| Crystal | Case | Method | Remark | Result |
|---|---|---|---|---|
| a-HfO$_2$-coated a-SiO$_2$ (model structure 2) | mean line of the regular O atoms inside the amorphous SiO2 in a stack | HSE06 ΔSCF | one small model of the interface; includes this model's interface dipole | core-level O 1s binding energy (from the valence band maximum of amorphous HfO2, calibrated to one measured line) 529.39 eV |
| α-cristobalite SiO$_2$ (101) with silanol number α$_{OH}$ = 4.9 nm⁻² (single silanols) | surface O atom (bonded to H and Si, and to Hf of the adsorbate; level with the adsorbate-free surface's top heavy atom) beside the adsorbed product of the step O-Hf(NEtMe)3* + tBuOH → O-Hf(NEtMe)2(OtBu)* + HNEtMe (earlier: Hf(NEtMe)4 binds at O-H and loses NEtMe as HNEtMe), coverage 0.61 per nm² | r2SCAN ΔSCF on r2SCAN+rVV10 geometries | its lab check passed, but had no case like this; the product may have lower forms | core-level O 1s binding energy (from the vacuum level of the adsorbate-free surface, calibrated to one measured line) 538.78 eV; core-level O 1s binding-energy shift (relative to the substrate's own line) 0.81 eV; initial-state part of the O 1s shift (relative to the substrate's own line) 0.72 eV; final-state (screening) part of the O 1s shift (relative to the substrate's own line) 0.09 eV |
| clean m-HfO$_2$($\bar{1}$11) | surface O atom (bonded to H and 2 Hf; 0.1 Å above the adsorbate-free surface's top heavy atom) beside reacted hexafluoroacetylacetone (enol) (split into C5HF6O2 (on Hf) and H (on O)), coverage 0.76 per nm² | HSE06 ΔSCF on r2SCAN+rVV10 geometries | its lab check passed, but had no case like this; other products may be lower | core-level O 1s binding energy (from the vacuum level of the adsorbate-free surface, calibrated to one measured line) 537.11 eV; core-level O 1s binding-energy shift (relative to the substrate's own line) 1.62 eV |
| amorphous Al$_2$O$_3$ with a surface OH density of 7.2 nm⁻² | O atom (bonded to 2 H, and to Al of the surface; donating an H bond to O) of intact adsorbed H2O, coverage 0.90 per nm² | HSE06 ΔSCF on r2SCAN+rVV10 geometries | one small patch, and a learned potential made the glass; the surface is metastable, as it has a lower form | core-level O 1s binding energy (from the vacuum level of the adsorbate-free surface, calibrated to one measured line) 538.20 eV; core-level O 1s binding-energy shift (relative to the substrate's own line) 2.21 eV |
| TiN(001)/a-HfO$_2$/TiN(001) (+5.2 O/nm²) | added O atom (bonded to 5 Ti at 2.08 to 2.20 Å; 2.3 Å into the electrode from the electrode's outer plane) at interstitial O (2.3 Å into the electrode from the electrode's outer plane) in a stack | r2SCAN ΔSCF | atoms' shifts narrowly missed their lab check; one small model of the interface; the stack has a lower, rebuilt form; includes a wider rearrangement of the stack | core-level O 1s binding energy (from the Fermi level, calibrated to one measured line) 530.90 eV |
| bare amorphous InGaZnO4 | O atom (bonded to O, In and Zn of the surface) of adsorbed atomic O, coverage 0.86 per nm² | HSE06 ΔSCF on r2SCAN+rVV10 geometries | its lab check passed, but had no case like this; one small patch, and a learned potential made the glass; a bond of the surface opens; less sure, as electrons probably drifted into a level that the hole pulls down | core-level O 1s binding energy (from the vacuum level of the adsorbate-free surface, calibrated to one measured line) 538.24 eV; core-level O 1s binding-energy shift (relative to the substrate's own line) 2.19 eV |
| monoclinic HfO$_2$(010) sandwiched between W(110) electrodes with 5.6 additional O atoms/nm² | O atom (bonded to 2 Hf at 1.99 Å with an angle of 109°; 2.0 Å from the defect's centre; 1.8 Å into the monoclinic HfO2(010) from the electrode's outer plane) at a W vacancy (in the electrode's outer plane) in a stack | PBEsol ΔSCF on r2SCAN geometries | atoms' shifts narrowly missed their lab check; one small model of the interface; the oxide's binding energies are probably too high | core-level O 1s binding energy (from the Fermi level, calibrated to one measured line) 530.31 eV |
| Ru(0001), with a quarter layer of O in hcp hollows (2×2) | O atom (bonded to C, and to Ru of the surface) of intact adsorbed tBuCOOH, coverage 0.99 per nm² | PBEsol ΔSCF on r2SCAN+rVV10 geometries | its lab check passed, but had no case like this | core-level O 1s binding energy (from the Fermi level, calibrated to one measured line) 532.08 eV |